S substituting for Cu at the metastable form of the coincidence interface of Al-terminated θ-CuAl2(001) with Ta-terminated WC-type TaN(0001), substituting for Cu 3.2 Å from the interface plane, one solute atom per 1.08 nm², matched at 3:15 surface cells, rotated by 15°, TaN strained by 0.1% and -3.7% by DFT (r2SCAN) (remark: not checked against measurements; an idealized interface, with no sites tried inside the TaN; the clean interface may be only metastable; the solute relaxes over 1 Å off that site) => ΔE_seg from a substitutional site in bulk CuAl₂ (negative = attractive) -1.45 eV
Cu substituting for Al at the coincidence interface of Al-terminated θ-CuAl2(001) with O-terminated α-quartz SiO2(0001), substituting on the most compressed Al site, one antisite atom per 1.08 nm², matched at 3:5 surface cells, rotated by 15°, SiO2 strained by 3.5% and -0.4% by DFT (r2SCAN) (remark: not checked against measurements; an idealized interface, with no sites tried inside the SiO2; the partner has distorted; a lower structure may exist) => ΔE_seg from a substitutional site in bulk CuAl₂ (negative = attractive) -0.46 eV
Mg substituting for Cu at the Σ5 (310)[001] symmetric tilt grain boundary in θ-CuAl₂, Γ = 1/0.91 atoms/nm² by DFT (r2SCAN) (remark: not checked against measurements) => impurity segregation energy at the most favourable site with respect to a substitutional lattice site in bulk CuAl₂ (negative = exothermic) -0.26 eV
P substituting for Cu at the coincidence interface of Al-terminated θ-CuAl2(001) with TiN(001), Cu replaced by a solute atom 1.7 Å from the interface, coverage one solute per 0.72 nm², 1 and 4 surface cells matched, relative rotation 0°, TiN strained 0.3% and 0.3% by DFT (r2SCAN) (remark: not checked against measurements; an idealized interface, with no sites tried inside the TiN; the solute relaxes over 1 Å off that site) => ΔE_seg from a substitutional site in bulk CuAl₂ (negative = attractive) -0.15 eV